Calculated properties

crystal	symmetry	theory	density [g cm⁻³]	average distance from each atom to its closest neighbor [angstrom]	lattice constant a [angstrom]	average distance from the Ga site to its 6 nearest neighbors [angstrom]
K4GaTaCl12	R-3m	DFT-PBEsol	2.829	2.529	6.954	2.373